Simulation summary

Task: estimate the r2SCAN+SOC result for Y2ZnGa3 [P3m1].
Answer: volume 20 Å³ per atom

Q: What does PET-OMat-S (machine-learned potential) give for Sn2CAs4 [Aea2, orthorhombic]?
A: The volume is 29 Å³ per atom.

Q: What does PET-OMat-S (machine-learned potential) give for CoAu [P4/nmm, tetragonal]?
A: The volume is 15 Å³ per atom.

Q: What does r2SCAN meta-GGA give for CsKS [P4/nmm, tetragonal]?
A: The volume is 36 Å³ per atom.